Computed values

compound	symmetry	method	number of electrons in occupied 5s states per In atom	occupied In 5s band center relative to the Fermi level [eV]	number of electrons in occupied 5p states per In atom	number of electrons in occupied 4d states per Nb atom	occupied Nb 4d band center relative to the Fermi level [eV]	number of electrons in occupied 4p states per Se atom
NbInSeS	P3m1, No. 156	r²SCAN	1.3	-4.63	1.6	4.2	-2.84	4.3